Computed values

ordered Si1.5Ge0.5C (Cm, #8) by PBEsol → ΔHf 0.12 eV/atom